When a surface Al atom (bonded to 6 Al, and to C of the adsorbate; 0.6 Å above the adsorbate-free surface's top heavy atom) beside the adsorbed product of the step GaMe3 → GaMe2* + Me* on Al(111) (clean surface) (coverage 0.91 × 10¹⁴ cm⁻²) is calculated with r²SCAN ΔSCF on r²SCAN+rVV10 geometries (remark: its lab check passed, but had no case like this; the product may have lower forms), the core-level Al 2p3/2 binding energy (from the Fermi level, calibrated to one measured line) is 72.56 eV, the core-level Al 2p3/2 binding-energy shift (relative to the substrate's own line) is -0.09 eV, the initial-state part of the Al 2p3/2 shift (relative to the substrate's own line) is -0.18 eV and the final-state (screening) part of the Al 2p3/2 shift (relative to the substrate's own line) is 0.09 eV.
We ran r²SCAN+rVV10//rev-vdW-DF2 on the reaction Cu(Me-amd)* → Cu(CH3NC(CH3)NCH2)* + H* on Al-terminated θ-CuAl2(001) precovered with 2.2 Me-amd per nm² (1.83 nm² cell, Me-amd: N,N'-dimethylacetamidinate) (remark: the same calculation in rev-vdW-DF2 missed its lab check on clean surfaces' barriers; the surface itself rearranges; it may split as it lands; the layer has a lower arrangement that the search missed; the layer rearranges into a higher form than its reference, and a lower one may exist) and found that its activation barrier from the adsorbed reactant is 2.10 eV.